- monoclinic ZrO2 (space group P21/c), Pt_Zr, charge +2, spin 1, about C1 symmetry, nucleus: Zr with 7 O at 2.06 to 2.26 Å, 4.33 Å from the atom with the most spin: HSE06 (remark: not checked against measurements; a lower, rearranged state exists) quadrupole interaction constant eQV_zz/h for zirconium-91 -28.7 MHz, η_EFG 0.19
- HfZrO4 (space group Pc), N_O–Si_Hf, polar orthorhombic phase, Hf and Zr in alternate (001) planes, charge +2, spin 1/2, on the O site with 2 Hf and 2 Zr at a mean 2.19 Å, about C1 symmetry, nucleus: Zr with 6 O at 2.00 to 2.17 Å and 1 N at 2.39 Å, 2.39 Å from the atom with the most spin: HSE06 quadrupole interaction constant eQV_zz/h for zirconium-91 34.9 MHz, η_EFG 0.80, net spin within the atom's Voronoi cell -0.005 electrons, s-projected spin magnetization within the atom's PAW sphere -0.001 electrons, d-orbital spin population in the atom's PAW sphere -0.003 electrons